First-principles data

| crystal | case | functional | remark | result |
|---|---|---|---|---|
| OH-terminated amorphous Ta2O5 (4.7 OH nm⁻²) | reaction O-H* + HfCp(OMe)3 → O-Hf(OMe)3* + CpH (HfCp(OMe)3 = (cyclopentadienyl)trimethoxohafnium), 1.27 nm² cell | optB88-vdW//r2SCAN+rVV10 | not checked against measurements; one patch of a glass that a learned potential made; the slab has a lower form | reaction energy (from the separated reactants to the adsorbed products) -1.89 eV; reaction energy (from the separated reactants to the separated products) -1.39 eV; desorption energy of the gaseous product 0.51 eV |
| La substituting for Hf paired with an O vacancy at the 180° domain wall on (100) in polar orthorhombic (Pca2₁) Hf0.5Zr0.5O2 | with the tetragonal pattern reversed and the polar layers in register, cations ordered in planes that alternate along c, charge +1, defect at (0, 0, 0) and (0.25, -0.25, 0.25) of the non-polar parent's cell, 3-fold O site, one defect per 51 Å² of wall | r2SCAN on r2SCAN+rVV10 geometries | not checked against measurements; the defect changes its form as the wall passes; a layer can be half reversed, so the wall's places are only nominal; the defect's form is only metastable; the wall slides freely from some places; uncorrected for its images' field, which can attract the wall | binding energy to the wall (positive if they attract) 1.517 eV |